Calculated properties

formula & space group & system & theory & remark & result \\
\hline
plumbous oxide & Pnma & 2D sheet, thickness of 4 layers & vdW-DF & - & ionization potential 4.35 eV \\
tantalum tungsten silicide (Ta$_{2}$WSi$_{2}$) & P4/mbm & (1 0 1)-oriented surface, 12.4 Å thick layer & DFT (r2SCAN) & - & surface energy 2.54 J/m² \\
magnesium nickel phosphide (MgNiP) & P4/nmm & (1 0 0)-oriented surface, 5.6 Å thick layer & r²SCAN+rVV10 & - & density of states within about 0.2 eV of the Fermi level 0.594 states/eV per atom \\
intermetallic YPd$_{3}$Au$_{4}$(1 0 0) surface & I4/mmm & 10.2 Å thick layer & hybrid DFT (HSE06) & doubtful: it includes the strain energy of another functional's geometry & surface energy 1.13 J/m² \\
Ti3VC2Sb2 & P3m1 & (11-20) surface, 4.8 Å film & r²SCAN+SOC & doubtful: it includes the strain energy of another functional's geometry & surface energy 1.76 J/m² \\
NaCl-type stannous selenide & - & Co$_{\mathrm{Sn}}$ center, Co doping level: 3.7% & AK13 & doubtful: the moment doesn't fit the electron count, so bands are partly filled on this k-mesh & net spin moment of the cell 1.998 μB; largest spin moment on one atom 1.889 μB \\
lithium chloride (LiCl$_{2}$) & P$\bar{1}$ & Na$_{\mathrm{Li}}$ center, sublattice concentration 1/8 & SOGGA & - & theoretical widest gap near the Fermi level 2.660 eV; theoretical gap between filled and empty levels 2.660 eV \\
Cr2GaSe4 & Fd-3m & neutral Ar interstitial, 28-atom cell & hybrid DFT (HSE06) & - & density of states within about 0.4 eV of the Fermi level 0.166 states/eV per atom; spin polarisation near the Fermi level 74.52 %; net spin moment of the cell 25.56 μB; largest spin moment on one atom 3.374 μB \\
Ag8Cu8PO11 & C222 & - & r²SCAN+D3(BJ)-ATM & doubtful: the cells may be in different spin or electronic states, so their differences needn't come from the stated change & density of states within about 0.4 eV of the Fermi level 0.308 states/eV per atom \\
chromium tin oxide (CrSnO$_{2}$) & P6$_{3}$/mmc & Pb$_{\mathrm{Sn}}$ center, sublattice concentration 1/8 & rev-vdW-DF2 & doubtful: it includes the strain energy of another functional's geometry & substitution energy 0.44 eV \\
AgSn$_{2}$TeSe$_{3}$ & R$\bar{3}$m & neutral Sn$_{\mathrm{Te}}$ center, supercell size: 28 atoms, reference: pure elements & MACE-MPA-0 (machine-learned potential) & - & formation energy 0.84 eV \\
intermetallic Ba$_{5}$Sr$_{2}$Au$_{2}$ & P$\bar{3}$m1 & neutral O$_{\mathrm{i}}$ center, periodic cell with 36 atoms & DFT (r2SCAN) & doubtful: the moment doesn't fit the electron count, so bands are partly filled on this k-mesh & theoretical gap between filled and empty levels 0.000 eV \\
ordered Hf$_{0.5}$Ti$_{0.5}$FeIrGa & P$\bar{4}$m2 & - & BEEF-vdW & - & density of states within about 0.4 eV of the Fermi level 0.313 states/eV per atom \\
intermetallic Pt$_{2}$ZnGa$_{2}$(1 0 0) surface & P4/mbm & 6.9 Å thick layer & DFT (r2SCAN) & - & mean distance to the nearest neighbour 2.483 Å; distance between the film's outermost nuclei 5.931 Å; shortest distance between two atoms 2.418 Å \\
rock-salt zirconium(III) nitride & Fm$\bar{3}$m & neutral H$_{\mathrm{i}}$ center, periodic cell with 32 atoms & DFT (r2SCAN) & - & largest shift of a host atom 0.141 Å \\
In5Ga3As5Sb3 & Cm & neutral As-on-Sb antisite (site 1 of 3), 48-atom cell, from the pure elements & PET-OMat-S (machine-learned potential) & - & formation energy -0.48 eV \\
intermetallic Y$_{3}$Au$_{2}$Ga(1 1 0) surface & P4/mmm & 10.0 Å thick layer & SG4 & doubtful: it includes the strain energy of another functional's geometry & surface energy 1.17 J/m² \\
intermetallic SrNi$_{2}$Ga$_{2}$ & - & (001)-oriented film, film thickness ~9 Å, plane indexed on the ordered lattice, Pt replacing the outermost Ni atoms & DFT (PBEsol) & - & density of states within about 0.2 eV of the Fermi level 0.560 states/eV per atom \\
iron niobium oxide (Fe$_{2}$Nb$_{2}$O$_{7}$) & C2/m & (0 1 0)-oriented surface, 8.1 Å thick layer & hybrid DFT (HSE06) & - & largest spin moment on one atom 3.515 μB \\
Nb$_{2}$WSi$_{3}$Ge$_{3}$ & C2 & - & r²SCAN+SOC & - & density of states within about 0.4 eV of the Fermi level 0.295 states/eV per atom; energy of mixing from Nb2WSi6 and Nb2WGe6 in the C222 structure 27.82 meV/atom \\
SrCuO2 & Cmcm & - & r²SCAN+SOC & - & density of states within about 0.4 eV of the Fermi level 0.174 states/eV per atom \\
SrPt2CuSi2 & - & (10-10) film, about 11 Å thick (on the ordered crystal's own axes) & DFT (PBEsol) & - & lattice constant a 4.148 Å; lattice constant b 7.172 Å; mean distance to the nearest neighbour 2.522 Å; height between the outermost atoms 9.524 Å \\
intermetallic ZrPtZn & P$\bar{6}$2m & - & PET-OMAD-S (machine-learned potential) & - & shear modulus (Hill average) 56.58 GPa; Young's modulus (Hill average) 151.0 GPa; elastic constant C11 236.7 GPa; elastic constant C12 116.8 GPa; elastic constant C13 125.3 GPa; elastic constant C33 172.4 GPa \\
intermetallic Cr$_{5}$Al & P4/mmm & - & DFT (r2SCAN) & doubtful & density of states within about 0.2 eV of the Fermi level 0.129 states/eV per atom; spin polarisation near the Fermi level -56.82 %; largest spin moment on one atom 2.672 μB \\